Crystal  Symmetry  Case  Method  Remark  Result
ZrSnSi2O8  Cm, No. 8  -  SevenNet-l3i5 (machine-learned potential)  -  highest zone-centre vibration of the computed cell 1108 cm⁻¹
magnesium hafnium titanium oxide (MgHfTiO5)  Amm2, No. 38  -  MACE-MPA-0+D3(BJ) (machine-learned potential)  -  elastic Debye temperature 498.7 K
HfSnSe4  -  sheet  DFT (PBEsol)  -  calculated band gap 0.00 eV
sodium silver fluoride (Na3Ag2F5)  Immm, No. 71  oxygen-for-fluorine substitution (site 1 of 3), 20% O  AM05  doubtful  net spin moment of the cell 0.447 μB; largest spin moment on one atom 0.309 μB